crystal; space group; system; method; separation of the neighboring copper atoms pulled apart most under tensile loading to 0% strain [Å]; separation of the neighboring copper atoms pulled apart most under tensile loading to 1% strain [Å]; separation of the neighboring copper atoms pulled apart most under tensile loading to 2.5% strain [Å]; separation of the neighboring copper atoms pulled apart most under tensile loading to 5% strain [Å]; separation of the neighboring copper atoms pulled apart most under tensile loading to 6.2% strain [Å]; separation of the neighboring copper atoms pulled apart most under tensile loading to 7.5% strain [Å]
copper; Fm-3m, #225; ordered substitutional alloy with Ir occupying 1/16 of the Cu sites, neutral Cu15Ir cell of symmetry Im-3m, in tension along [110], other stresses relaxed; DFT-r2SCAN; 2.518; 2.550; 2.599; 2.683; 2.725; 2.767